Computed values

When RhCo₇ (Fm3̄m, #225) is calculated with DFT (PBEsol), the lowest zone-center optical phonon frequency (negative if imaginary) is 100.9 1/cm.
When UAsTe (P4/nmm, #129) is calculated with MACE-MPA-0 (machine-learned potential), the lowest zone-center optical phonon frequency (negative if imaginary) is 55.64 1/cm.